F-covered amorphous SiO2 (4.1 F atoms/nm²), ligand transfer F* + B(CH3)3 → CH3* + BF(CH3)2, which hands CH3 to a top Si atom (originally bonded to 3 O and 1 F), A = 1.45 nm² per surface cell | HSE06-D3(BJ)//r²SCAN+rVV10 (remark: not checked against measurements; one patch of a glass that a learned potential made; the surface is metastable, as it has a lower form) | pre-reaction adsorption energy, negative for a bound state: -0.49 eV | ΔE (separated reactants → separated products): -0.23 eV | reaction energy to the adsorbed products, referenced to the separated reactants, excluding desorption: -0.64 eV | energy of the desorbed gaseous product relative to its adsorbed state: 0.41 eV